DFT results

Compound; Space group; Case; lab value; Method; Remark; Result
RbInTe2; No. 140; -; -; r2SCAN+rVV10; -; volume 36.1 Å³ per atom
hollandite-type manganese dioxide; -; -; -; HSE06 hybrid DFT; -; "free path beyond which half of the heat is carried at 300 K by the Boltzmann equation in HSE06 162.6 nm; share of the heat-carrying phonons' scattering that is by four-phonon collisions at 300 K by the Boltzmann equation in HSE06 2.4 %; share of the lattice thermal conductivity in HSE06 at 300 K that is left in grains of 50 nm 31.4 %"
cadmium cobaltite (CdCo2O4); No. 227; (1 0 0) surface plane, spin polarisation off; -; r2SCAN+U; -; surface energy 1.69 J/m²
Sr(OH)I; Pnma; -; -; r2SCAN meta-GGA; -; bulk modulus 26 GPa
ThRu2P2; No. 62; -; -; r2SCAN meta-GGA; -; bulk modulus 198 GPa
MoNi8; No. 139; -; -; r2SCAN meta-GGA; -; "largest atomic moment 0.34 μB; magnetisation 0.21 T; size of the spin polarisation at Fermi level 53 %; lead of parallel spins over the best other order 8 meV per magnetic atom"
rhenium ditelluride (ReTe2); No. 2; -; -; HSE06 hybrid DFT; -; theoretical band gap 0.88 eV
Sc4Mg5; I4/mmm; -; -; r2SCAN meta-GGA; -; net moment 0.00 μB per atom
lanthanum yttrium oxide (LaYO3); No. 161; -; -; r2SCAN meta-GGA; -; "largest coupling of a longitudinal thickness vibration 5.68 %; largest longitudinal piezoelectric strain coefficient 9.8 pC/N; largest longitudinal piezoelectric stress coefficient 1.23 C/m²; largest transverse coefficient e31,f of a clamped film 0.25 C/m²; largest longitudinal piezoelectric voltage coefficient 51.0 mV m/N; largest harvesting figure e31,f²/ε 0.3 GPa"
chromium dinitride (CrN2); No. 194; -; -; r2SCAN meta-GGA; -; "share of the positive part of the expansion at 300 K that modes with a negative Grüneisen parameter cancel, by r2SCAN 0.00 %; mean linear thermal expansion at 300 K in the full quasi-harmonic approximation by r2SCAN 3.7 10⁻⁶/K; thermoelastic relaxation strength at 300 K by r2SCAN 4.05 parts per thousand"
CaGa2Si2O8; P-1; gap: HSE06, wavelength: 589, thickness: 500; -; r2SCAN+rVV10 with independent particles and HSE06's gap; -; "spread of the onset of absorption between polarisations 0.39 eV; absorption coefficient at 589 nm 0.00 per μm; limiting solar efficiency of a film 500 nm thick 0.0 %; electronic permittivity by independent particles 2.63; Abbe number 65.6"
zinc blende indium phosphide; -; -; density = 4.79 g/cm³ (300 K), cohesive energy = 158.6 kcal/mol, or 3.439 eV per atom; r2SCAN meta-GGA; -; "density 4.70 g/cm³; energy above competing phases -281 meV/atom; cohesive energy 3.27 eV/atom"
A15 Ta3Au; Pm-3n; -; -; r2SCAN meta-GGA; -; "density 17.37 g/cm³; energy above competing phases 55 meV/atom; cohesive energy 6.88 eV/atom; states at Fermi level 1.47 per eV per atom"
ordered Hf0.5Zr0.5W2; No. 216; -; -; derived from Eliashberg theory (on r2SCAN's linear response, with PBEsol's spin-orbit correction); -; depairing current density without defects 0.00 MA/cm²
Ba6Sb3O; No. 36; -; -; r2SCAN+rVV10; -; "shear modulus 8 GPa; Young's modulus 21 GPa"
(1 0 2) NaInSn2 surface; No. 19; -; -; r2SCAN meta-GGA; -; surface energy 0.54 J/m²
VWMnCo9; R3m; -; -; Meep, on r2SCAN; -; "contrast of the mask's dense lines 92.5 %; mask's difference in best focus between two pitches 13.6 nm"
barium tellurate (BaTeO4); No. 14; -; -; Boltzmann equation in r2SCAN; -; "share of the lattice thermal conductivity that is tunnelling between modes at 300 K by the Boltzmann equation in r2SCAN 8.36 %; ratio of the best direction's lattice thermal conductivity to the worst's at 300 K by the Boltzmann equation in r2SCAN 1.90; lattice thermal conductivity in r2SCAN at 300 K in the worst direction 1.41 W/(m K); mean width of the phonons, as a share of their frequency, at 300 K by the Boltzmann equation in r2SCAN 1.78 %; mean lattice thermal conductivity at 300 K by the Boltzmann equation in r2SCAN 2.12 W/(m K)"
Mg2PbN; No. 194; -; -; HSE06 hybrid DFT; -; theoretical band gap 0.00 eV
BiGaO3; No. 161; -; -; r2SCANh; -; energy of formation -1.64 eV per atom
(1 3 1) Sc2TiN3 surface; No. 12; -; -; r2SCAN meta-GGA; -; work function 2.40 eV
Pd6Te; No. 166; -; -; r2SCAN meta-GGA; -; net moment 0.00 μB per atom
ordered MgSn0.5Ge0.5As2; No. 82; -; -; strained cells' levels (r2SCAN, without spin-orbit coupling); -; electrons' deformation potential 5.0 eV
In3VO6; No. 206; temperature: 300; -; Boltzmann equation in r2SCAN+U; without scattering by spins; "mean lattice thermal conductivity at 300 K by the Boltzmann equation in r2SCAN+U 1.92 W/(m K); lattice thermal conductivity in r2SCAN+U at 300 K in the worst direction 1.92 W/(m K); ratio of the best direction's lattice thermal conductivity to the worst's at 300 K by the Boltzmann equation in r2SCAN+U 1.00"
Ba2FeO3Br; P4/nmm; (001) surface; -; r2SCAN+U+rVV10; -; ionization potential 6.85 eV
PtSnTe; No. 29; -; -; r2SCAN meta-GGA; -; bulk modulus 106 GPa
half-Heusler NiZnSb; -; -; -; DFT (PBEsol); -; volume 16.7 Å³ per atom
spinel ZnSc2S4; -; -; -; r2SCAN meta-GGA; -; "density 3.26 g/cm³; energy above competing phases 3 meV/atom; cohesive energy 4.90 eV/atom"
Li2MgTiO4; No. 10; -; -; r2SCAN+rVV10; -; net moment 0.00 μB per atom
MnSn2O6; No. 60; -; -; r2SCAN meta-GGA; the magnetic order is undecided; net moment 0.33 μB per atom
YNi4P2; No. 136; -; -; r2SCAN meta-GGA; -; "highest vibration at Γ, without the longitudinal shift 363 cm⁻¹; lowest optical vibration 115 cm⁻¹; frequency of Y in step with its own copies 174.8 cm⁻¹"
CuIn3P2Te2; No. 115; -; -; r2SCAN meta-GGA; -; energy of formation -0.36 eV per atom